First-principles data

compound, symmetry, case, experiment, method, result
CsMg(BF₄)₃, "R3̄c, No. 167", -, -, HSE06, computed electronic band gap 10.3 eV
L10 CrPt(201) slab, "P4/mmm, No. 123", -, -, r²SCAN, vacuum work function 4.5 eV
In₆Mo₇N₁₄, "P6₃/m, No. 176", -, -, r²SCAN, crystallographic density D_x 8.27 g/cm3; crystal binding energy relative to isolated atoms 4.64 eV atom⁻¹; DOS(E_F) 0.226 per eV per atom
VCu₂Zn, "Pmma, No. 51", -, -, r²SCAN, net spin moment 0.0 μB/atom
BaSrGe₄(011̄3) slab, "P3̄m1, No. 164", -, -, r²SCAN, surface energy γ 0.6 J/m²
CuSO₄, "C2/c, No. 15", transition: Néel, CuSO4 (Pnma): Néel temperature = 34.5 K, "HSE06 fit to orders, Monte Carlo", T_N from exchange constants fitted to HSE06 energies of spin configurations 19 K
NbCrMnAl₅, "I4mm, No. 107", -, -, r²SCAN, E_f -0.3 eV atom⁻¹
LaCu₂InO₅, "P2₁/m, No. 11", -, -, r²SCAN, computed min. direct gap 1.47 eV
Nb₄Mn₆ZnAl, "P3̄m1, No. 164", "double counting: fixed, bands: r2scan, kelvin: 600", -, r²SCAN+DMFT at 600 K with a fixed double counting, "percentage of magnetic-ion-derived states at the poorer edge of the DMFT gap E_g, reported as 0 if E_g is zero or set by a wide band 0.00 %"
Al2TiTe5, P63/mmc, -, -, r²SCAN+rVV10, volume per atom 27 Å3/atom
FeF3, P41212, -, -, r²SCAN+U, computed min. direct gap 3.79 eV
YMn₂CmO₃Se₂, "C222, No. 21", -, -, r²SCAN, E_f -2.4 eV atom⁻¹
CuSiO₃, "Pnma, No. 62", start: r²SCAN, -, spin-polarised G₀W₀@r²SCAN (with r²SCAN+U's spin-orbit coupling added), "QP gap E_g (G0W0/r2SCAN, with spin-orbit interaction) 3.30 eV; splitting between majority- and minority-spin CBMs in r²SCAN-based G0W0 with spin-orbit interaction 0.00 eV; position of the lowest empty d state relative to the CBM from r²SCAN-based G₀W₀ with spin-orbit coupling 0.00 eV"
Na₂HgSn(110) slab, "Cmcm, No. 63", -, -, r²SCAN, vacuum work function 3.1 eV
RhAs₄, "C2/m, No. 12", -, -, r²SCAN+rVV10, volume per atom 21 Å3/atom
Cu₆HfO₈, "Fm3̄m, No. 225", -, -, r²SCAN+U, crystallographic density D_x 5.90 g/cm3; signed distance to the hull of all other phases (positive above) 65 meV per atom
Ti₉Fe₂Ru₁₈B₈, "P4/mbm, No. 127", -, -, r²SCAN, G 137 GPa; Young's modulus 350 GPa
BaZr₂F₁₀, "C2/c, No. 15", -, -, r²SCAN, net spin moment 0.0 μB/atom
Ni₂InGaO₅, "P1̄, No. 2", -, -, r²SCAN+U, volume per atom 11 Å3/atom
CuMgNiCoSe4, P4/nmm, -, -, r²SCAN+rVV10, E_f -0.5 eV atom⁻¹
Ba₄BiFe₅O₁₃, "P6₃mc, No. 186", -, -, r²SCAN, largest site-resolved magnetic moment 3.79 Bohr magnetons; μ_0M_s 0.00 T; E(lowest non-FM order) − E(FM) -393 meV per magnetic atom
Fe₂MoO₆, "R3m, No. 160", -, -, r²SCAN+U, net spin moment 0.0 μB/atom
Mg₂HfVN₄, "I4̄m2, No. 119", "double counting: fixed, bands: pbesol, kelvin: 600", -, PBEsol+DMFT at 600 K with a fixed double counting, "percentage of magnetic-ion-derived states at the poorer edge of the DMFT gap E_g, reported as 0 if E_g is zero or set by a wide band 0.00 %"
6H-SiC, P63mc, (11-20) surface, "SiC (hexagonal, P63mc): mean surface energy = 3 J/m²", r²SCAN, surface energy γ 3.1 J/m²